Calculated properties

## C8H11N4NaO8 (P-1, #2)
r2SCAN+rVV10 results
C45: -1.3 GPa
C46: 0.0 GPa
C56: -0.5 GPa

## Y2CuGa3 (P3m1, #156)
r2SCAN results
C11: 169 GPa
C12: 53.1 GPa
C13: 53.1 GPa
C33: 108 GPa
C44: 74.4 GPa
C14: 2.5 GPa

## BaCr2(P2O7)2 (P-1, #2)
r2SCAN+U results
C24: 1.3 GPa
C25: 1.8 GPa
C26: -23.7 GPa
C34: 1.2 GPa
C35: 2.4 GPa
C36: -5.2 GPa

## Rb4Fe2O5 (C2/c, #15)
r2SCAN+U results
C46: 4.3 GPa

## beta-V4As3
r2SCAN results
C11: 278 GPa
C12: 66.0 GPa
C13: 59.1 GPa
C22: 162 GPa
C23: 49.5 GPa
C33: 210 GPa

## AgAs2 (P21/c)
r2SCAN results
C11: 80.8 GPa
C12: 46.8 GPa
C13: 45.5 GPa
C22: 88.9 GPa
C23: 40.8 GPa
C33: 79.6 GPa

## KNd(SO4)2·H2O (P21/c, #14)
r2SCAN results
C11: 78.0 GPa
C12: 30.3 GPa
C13: 31.3 GPa
C22: 41.8 GPa
C23: 22.8 GPa
C33: 81.7 GPa

## Hf2Al3C4 (P63/mmc, #194)
r2SCAN results
C11: 443 GPa
C12: 121 GPa
C13: 92.4 GPa
C33: 376 GPa
C44: 183 GPa

## Sc3Co2Pd (P4/mmm, #123)
r2SCAN results
C11: 189 GPa
C12: 68.3 GPa
C13: 66.6 GPa
C33: 192 GPa
C44: 56.4 GPa
C66: 64.5 GPa

## ordered Cd0.5Zn0.5O (Cm, #8)
r2SCAN results
C11: 208 GPa
C12: 85.9 GPa
C13: 127 GPa
C22: 202 GPa
C23: 94.5 GPa
C33: 196 GPa

## C23H29O4P (P1, #1)
r2SCAN+rVV10 results
C11: 18.0 GPa
C12: 7.9 GPa
C13: 6.6 GPa
C22: 16.6 GPa
C23: 7.1 GPa
C33: 17.0 GPa

## La2AgIn8 (P4/mmm, #123)
r2SCAN results
C11: 96.0 GPa
C12: 29.2 GPa
C13: 39.5 GPa
C33: 93.4 GPa
C44: 25.2 GPa
C66: 27.8 GPa

## Y13Co2 (P-1, #2)
r2SCAN results
C45: 0.8 GPa
C46: -2.3 GPa
C56: 2.5 GPa

## MnGa2TeS3 (P1, #1)
r2SCAN results
C44: 33.7 GPa
C55: 33.5 GPa
C66: 28.5 GPa
C14: 2.6 GPa
C15: -5.6 GPa
C16: 4.9 GPa

## cesium 5-azidotetrazolate (P212121, #19)
r2SCAN results
C44: 4.4 GPa
C55: 6.4 GPa
C66: 8.0 GPa

## C18H18Bi2Br6S4 (P-1, #2)
r2SCAN+rVV10 results
C24: 0.5 GPa
C25: -0.4 GPa
C26: 0.1 GPa
C34: 1.1 GPa
C35: -4.7 GPa
C36: -3.1 GPa